Calculated properties

Tb3Al2 (space group P42/mnm) by r2SCAN -> enthalpy of formation -0.39 eV/atom